{"formula": "cubic OsPdBi", "sg": "F-43m, No. 216", "xc": "DFT-PBEsol", "lowest zone-centre optic mode frequency (negative when imaginary) [cm⁻¹]": 145.3}
{"formula": "rhombohedral Mo2O3", "sg": "R-3c, No. 167", "case": "under uniaxial strain of +1% in the [11-20] direction", "xc": "HSE12s", "N(E) within ~0.2 eV of EF [states/eV per atom]": 0.113}
{"formula": "orthorhombic YLu3Zr2P6", "sg": "Amm2, No. 38", "case": "under biaxial strain of -0.75% in the (010) plane", "xc": "DFT-PBEsol", "N(E) within ~0.4 eV of EF [states/eV per atom]": 0.263, "energy relative to the unstrained structure [meV/atom]": 2.094, "mean in-plane stress (negative in compression) [GPa]": -2.374}
{"formula": "tetragonal Sc3CuAl2", "sg": "P4/mmm, No. 123", "xc": "HISS", "lowest zone-centre optic mode frequency (negative when imaginary) [cm⁻¹]": 100.4}